Crystal, Symmetry, Case, Method, Remark, Result
decomposition of adsorbed Ru(hfac)(CO)2 to adsorbed Ru(CO)2 and adsorbed hexafluoroacetylacetonate on Ru(0001), -, hfac: hexafluoroacetylacetonate, r2SCAN+rVV10//rev-vdW-DF2, "the same calculation in rev-vdW-DF2 missed its lab check; the saddle has no imaginary mode on a rigid slab; the barrier may be too low, as DFT didn't follow the whole path", Ea from the adsorbed reactant 0.66 eV
platinum silicide (PtSi), "Pnma, no. 62", "freestanding NW (wire axis ∥ [100], D = 0.45 nm), Pt3Si3 per period, 6 atoms in total", RPBE on rescaled r2SCAN geometries, this method missed its lab check on elements' work functions; partly reconstructed from the ideal cut; counted from a Fermi level inside its gap, Φ 4.47 eV
wurtzite ZnO with Li on 8.33% of the cation sites and compensating vacancies on 4.17% of the O sites, -, "stress-free, one quasi-random Zn44Li4O46 cell", r2SCAN+rVV10, not checked against measurements, thickness coupling coefficient kt² 10.2 %
bare W(110), -, "reaction Zr(NMe2)4 → C8H23N4Zr* + H* (by C-H scission; Zr(NMe2)4 = tetrakis(dimethylamido)zirconium) at a full inhibitor layer of bis(dimethylamino)dimethylsilane (bound by SiMe2(NMe2)2 → SiC4H12N* + C2H6N*; 1.3 per nm²), less one molecule per cell,, 1.48 nm² cell, gas at 10 Pa", transition-state theory on r2SCAN+rVV10, not checked against measurements; its electronic state is in doubt; with estimated vibrations, "Arrhenius parameter Ea for the rate constant from the adsorbed state at 250 °C 0.36 eV; log₁₀ of the Arrhenius prefactor for the surface reaction starting from the adsorbed state, in s⁻¹, at 250 °C 13.1; log10 k_fwd (k_fwd in s⁻¹, adsorbed reactant) at 250 °C 9.6"
boron arsenide (BAs), "F-43m, no. 216", "P replacing As at the coherent twin interface with (111) twin plane, rotation-type twin, total supercell charge 0", r2SCAN (VASP), -, QTAIM charge of P in the site adjacent to the fault plane -0.6 e; d_min(P–B) at the site closest to the fault plane 1.992 Å; P off-site displacement (site nearest the fault plane) 0.00 Å; phosphorus Bader net charge away from the fault (bulk-like site) -0.6 e; shortest nearest-neighbour distance d(P–B) at a site remote from the fault 1.992 Å; off-site shift Δr(P) at a site remote from the fault 0.00 Å
beta-Si3N4, P63/m, "Mg on Si's site next to a vacancy of N, in its lowest form at each charge", hybrid DFT (HSE06), not checked against measurements, "V_rel (q = -2, EF = VBM) 7.2 Å^3; relaxation volume for q = -2, EF at the CBM 2.8 Å^3"
zinc selenide (ZnSe), "F-43m, no. 216", "1/2[1-10](111) slip, shuffle-type slip, 10×10²⁰ e⁻/cm³ of free carriers", PBEsol on r2SCAN geometries, not checked against measurements, unstable SFE with out-of-plane relaxation only 666 mJ/m²
bare molybdenum(110), -, "reaction C6H6N* + H2O → aniline + OH* at a full inhibitor layer of aniline (bound by aniline → C6H6N* + ½ H2; 2.6 per nm²), supercell area 1.54 nm², p_gas = 10 Pa", transition-state theory on r2SCAN+rVV10, this method missed its lab check on layers' densities and losses, "Arrhenius parameter Ea for the rate constant from the adsorbed state at 250 °C 1.15 eV; log₁₀ of the Arrhenius prefactor for the surface reaction starting from the adsorbed state, in s⁻¹, at 250 °C 9.8; log10 k_fwd (k_fwd in s⁻¹, adsorbed reactant) at 250 °C -1.3; log10 of the reverse rate constant in s⁻¹ at 250 °C 9.0; Ea,des of the gaseous product at 250 °C (Arrhenius) 1.64 eV; log10 of the attempt frequency for desorption of the volatile product in s⁻¹ at 250 °C 20.6"
cluster of 2 Mo atoms on freestanding single-layer MoS2 with one S vacancy per 16 top-layer S sites, -, energetically best arrangement flat on the substrate, r2SCAN+rVV10, the flat form isn't level, "smallest Mo-Mo separation within the cluster 2.12 Å; distance to the nearest surface S atom 2.47 Å; overall charge state of the cluster from Bader charge analysis 0.95 e; cluster net spin magnetic moment from Hirshfeld analysis 1.0 Bohr magnetons; E_adh, frozen free-cluster reference (positive = bound) 4.78 eV"
4-atom Ni cluster on θ-TaN(0001) with a full layer of NH in the sites of the next N, -, "lowest-energy structure found, unreacted with the surface", DFT (PBEsol), the same calculation in r2SCAN+rVV10 missed its lab check; rests on an intact structure that is metastable against reacting with the surface; an idealized termination, "average adatom–adatom binding energy per atom of the cluster, isolated-adatom reference (positive = attractive) 0.29 eV; excess energy per atom relative to the bulk metal 1.89 eV; E_bind per atom, free-atom reference (positive = stable) 3.57 eV; binding energy relative to separate adsorbed clusters of 2 and 2 atoms (positive if bound) 3.12 eV"
low-density amorphous InGaZnO4 (5.24 g/cm³), -, "O atom (neighbours Ga at 1.81 Å (which has 4 O), Zn at 1.89 Å (3 O), In at 2.08 Å (5 O)), defect-free quenched configuration #4", r2SCAN ΔSCF, not checked against measurements; a learned potential made the glass, oxygen 1s core-level binding energy minus its mean value in the film without defects 0.63 eV
"CH3CHNCH3* on the Si-terminated RhSi(011) surface (MnP structure type, axes b < a < c)", -, -, r2SCAN+rVV10//rev-vdW-DF2, the same calculation in rev-vdW-DF2 missed its lab check on binding energies, harmonic free energy of adsorption at 10 Pa and 200 °C -0.46 eV; harmonic free energy of adsorption at 10 Pa and 300 °C -0.20 eV; harmonic free energy of adsorption at 10 Pa and 400 °C 0.05 eV
aluminum oxide (Al2O3), "R-3c, no. 167", "corundum prototype, [0001] tensile test, uniaxial stress state", DFT (r2SCAN), this method missed its lab check; in r2SCAN an instability sets in before the peak, ideal tensile strength (first maximum of the true stress) 67.3 GPa; ideal strength normalized by Young's modulus 0.145
clean (0001) surface of cobalt, -, "surface Co atom (bonded to 9 Co, and to S of the adsorbate; 0.1 Å above the adsorbate-free surface's top heavy atom) beside reacted H2S (split into S (on Co) and 2 × H (on Co)), adsorption density 1.19 nm⁻²", RPBE ΔSCF on r2SCAN+rVV10 geometries, "its calibration, in a metal, may not carry over; other products may be lower; about the mean of a spin-split line", Co 2p3/2 XPS peak position on a Fermi-referenced binding-energy scale calibrated with one measured line 778.25 eV
gas-phase reaction TiCpEt3 → TiCpHEt2 + C2H4, -, -, transition-state theory on r2SCAN-D4//PBE0-D3(BJ), not checked against measurements, log10 of the HPL rate constant k∞ in s⁻¹ at 200 °C -2.5; log10 of the HPL rate constant k∞ in s⁻¹ at 300 °C 0.2; log10 of the HPL rate constant k∞ in s⁻¹ at 400 °C 2.1
CF3CHO on Rh(211), -, -, RPBE//rev-vdW-DF2, the same calculation in rev-vdW-DF2 missed its lab check, E_ads (negative if bound) -0.71 eV; formation energy w.r.t. H2O(g) + CH4(g) + HF(g) + H2(g) 4.60 eV
gaseous AlH2(iPr-amd), -, "10 Pa in 100 Pa of N2, iPr-amd: N,N'-diisopropylacetamidinate", unimolecular rate theory on CCSD(T)//PBE0-D3(BJ), the same calculation in ωB97M-V missed its lab check on main-group rates, "upper-limit log10 k_tot (k_tot in s⁻¹), single-step unimolecular dissociation, all channels, 100 °C -18.9; upper-limit log10 k_tot (k_tot in s⁻¹), single-step unimolecular dissociation, all channels, 200 °C -12.4; upper-limit log10 k_tot (k_tot in s⁻¹), single-step unimolecular dissociation, all channels, 300 °C -8.0; upper-limit log10 k_tot (k_tot in s⁻¹), single-step unimolecular dissociation, all channels, 400 °C -4.8; lower-limit temperature for total one-step unimolecular decomposition at 0.01 s⁻¹ 505 °C"
α-cristobalite SiO2(101) (4.9 single silanols/nm²), -, "ordered monolayer of the aminosilane C12H29NSi (O-H* + R-SiMe2(NMe2) → O-SiMe2R* + HNMe2, R = octyl), Γ = 2.45 molecules nm⁻², 2/cell", r2SCAN+rVV10 on rev-vdW-DF2 geometries, not checked against measurements, SAM formation energy per molecule vs the unfunctionalized surface and gas-phase precursor (negative if exothermic) -1.36 eV
Al(C2H5)(acac) adsorbed on Al-terminated RuAl(100), -, acac: acetylacetonate, r2SCAN+rVV10//rev-vdW-DF2, the same calculation in rev-vdW-DF2 missed its lab check, "reaction energy to form it from solid aluminum and gaseous CH4, H2O and H2 3.39 eV"
aluminum arsenide (AlAs), -, interstitial P atom (P_i), DD-RSH-CAM, a lower state may be missing; the guest may have taken a host atom's site; this method missed its lab check, (1+/1-) charge transition level above the VBM 1.07 eV; (1+/1-) charge transition level below the CBM 1.16 eV
beta-gallium(III) oxide, "C2/m, no. 12", "Ni substituting for Ga (NiGa), charge -1, spin 1, on the Ga site with 6 O at a mean 2.00 Å, about Cs symmetry, nucleus: O with 3 Ga at 1.84 to 2.03 Å and 1 Ni at 2.06 Å, 2.06 Å from the atom with the most spin", r2SCAN on HSE06 geometries, in a test radical the isotropic part was over 25% off the all-electron value, Fermi contact hyperfine coupling a_iso of ¹⁷O -21.3 MHz; ¹⁷O axial hyperfine parameter b with A∥ = a + 2b -5.00 MHz
"Si nitride Si-N bond cleavage by H2F3⁻ (Si(NH2)3-N(SiH3)2 cluster, aqueous phase)", -, "explicit solvation by 3 further H2O, 1 mol dm⁻³ etchant, by an associative mechanism", ωB97M-V/SMD//B3LYP-D4, this method missed its lab check, "ΔG(separated reactants → reactant complex) at 25 °C -4.5 kJ mol⁻¹; ΔG of TS1 for Si-F bond formation at 25 °C with respect to the separate reactants 19.2 kJ mol⁻¹; G(first intermediate, adduct) − G(separated reactants) at 25 °C -32.6 kJ mol⁻¹; G(INT2, adduct) − G(separated reactants) at 25 °C 6.4 kJ mol⁻¹; free energy at 25 °C of the third activated complex (cleavage of the Si-N bond) with the separated reactants taken as zero 9.0 kJ mol⁻¹; ΔGPC relative to isolated reactants (T = 25 °C) -82.0 kJ mol⁻¹"
gas-phase dissociation W(vinyl)Cl5 → W(vinyl)Cl4 + Cl, -, -, B2GP-PLYP-D3(BJ)//ωB97X-D3(BJ), not checked against measurements, dissociation energy at 0 K 2.05 eV
bare Cu(111), -, "reaction AcOH → OAc* + H* (by O-H scission; AcOH = acetic acid), 0.88 nm² cell", r2SCAN+rVV10, this method missed its lab check on barriers, activation energy Ea referenced to the adsorbed state 0.68 eV; saddle-point energy relative to the isolated reactants 0.01 eV